Simulation summary

Task: estimate the r²SCAN result for Y3CoAl [C2/m].
Answer: 4d-projected electron count per Y site in the occupied bands 2.0, occupied Y 4d band center relative to the Fermi level -1.46 eV, 3d-projected electron count per Co site in the occupied bands 7.9, occupied Co 3d band center relative to the Fermi level -1.83 eV, 3p-projected electron count per Al site in the occupied bands 2.5 and occupied Al 3p band center relative to the Fermi level -1.70 eV

Q: What does r²SCAN give for TiV(PO4)3 [R3c]?
A: The 3d-projected electron count per Ti site in the occupied bands is 1.9, the titanium 3d band centre (filled states only, valence band top at zero) is -4.02 eV, the 3d-projected electron count per V site in the occupied bands is 2.9, the vanadium 3d band centre (filled states only, valence band top at zero) is -4.38 eV, the 3p-projected electron count per P site in the occupied bands is 1.0 and the phosphorus 3p band centre (filled states only, valence band top at zero) is -5.25 eV.